DFT results

clean m-HfO2(001), surface Hf atom (bonded to 6 O; 0.9 Å below the adsorbate-free surface's top heavy atom) beside reacted SiHMe3 (split into C3H9Si (on Hf and O) and H (on Hf)), 0.95 nm⁻² coverage / HSE06 ΔSCF on r²SCAN+rVV10 geometries (remark: its lab check passed, but had no case like this; the surface is metastable, as it has a lower form; other products may be lower; less sure for a transition metal in a compound) / Hf 4f7/2 binding energy shift relative to the substrate peak: -0.04 eV